DFT results

HISS predicts that the (112̄0) face of trigonal Fe₃Co₂Ni (space group P3m1) (7.3 Å film) (remark: not the ground state; doubtful: the cells may be in different spin or electronic states, so their differences needn't come from the stated change) has a density of states within about 0.2 eV of the Fermi level of 0.185 states/eV per atom and a spin polarisation near the Fermi level of 20.07 %.
HSE12s gives the (001) face of monoclinic Au₅Zn₂Al₂ (space group C2/m) (10.4 Å film) a density of states within about 0.2 eV of the Fermi level of 0.219 states/eV per atom.
HSEsol gives the (010) face of monoclinic Sr₂Ni₂As₂N (space group C2/m) (9.9 Å film) a density of states within about 0.2 eV of the Fermi level of 0.315 states/eV per atom.
DFT (LDA) gives tetragonal MnGaSi (space group I4/mmm) a density of states within about 0.2 eV of the Fermi level of 0.634 states/eV per atom.
DFT-PBEsol gives a (110) film of Ti2VSn (about 12 Å thick (on the ordered crystal's own axes)) a density of states within about 0.2 eV of the Fermi level of 1.152 states/eV per atom.
DFT-r2SCAN gives orthorhombic Cu₂InSn (space group Pmmn) a density of states within about 0.2 eV of the Fermi level of 0.326 states/eV per atom.
DFT-HSE06 predicts that tetragonal Ca₂MgAu (space group P4/mmm) (remark: doubtful) has a density of states within about 0.2 eV of the Fermi level of 0.583 states/eV per atom.
DFT-r2SCAN predicts that the (100) face of tetragonal Rh₂Pd (space group I4/mmm) (4.0 Å film) has a density of states within about 0.2 eV of the Fermi level of 1.799 states/eV per atom.
DFT-HSE06 gives the (100) face of tetragonal FePd₂Cu (space group I4/mmm) (3.9 Å film) (remark: doubtful: the cells may be in different spin or electronic states, so their differences needn't come from the stated change) a density of states within about 0.2 eV of the Fermi level of 0.290 states/eV per atom, a spin polarisation near the Fermi level of -13.15 % and a largest spin moment on one atom of 3.542 μB.
PBEsol+D3(BJ) predicts that tetragonal LiUN₂ (space group I4₁/amd) has a density of states within about 0.2 eV of the Fermi level of 0.771 states/eV per atom, a spin polarisation near the Fermi level of 95.38 % and a largest spin moment on one atom of 0.796 μB.
DFT-PBEsol predicts that the (010) surface of HfZrW2C4 (space group C2/m) (6.3 Å film) (remark: doubtful) has a density of states within about 0.2 eV of the Fermi level of 0.473 states/eV per atom.
DFT-r2SCAN gives the (110) face of cubic ZrCuGa (space group F4̄3m) (8.4 Å film) a density of states within about 0.2 eV of the Fermi level of 0.571 states/eV per atom.
DFT-r2SCAN gives the (110) face of tetragonal Hf₂AgCu (space group P4mm) (14.1 Å film) a density of states within about 0.2 eV of the Fermi level of 0.624 states/eV per atom.
DFT-HSE06 predicts that the (10-10) surface of NbCo (space group P63/mmc) (12.9 Å film) has a density of states within about 0.2 eV of the Fermi level of 0.800 states/eV per atom.
r²SCAN+SOC gives the (001) face of tetragonal Ru₅Pt₄ (space group I4/mmm) (3.8 Å film) a density of states within about 0.2 eV of the Fermi level of 1.250 states/eV per atom.
DFT-HSE06 gives a (10-10) film of RhPdAs (about 11 Å thick (on the ordered crystal's own axes), with Cu for the outermost Pd) a density of states within about 0.2 eV of the Fermi level of 0.258 states/eV per atom.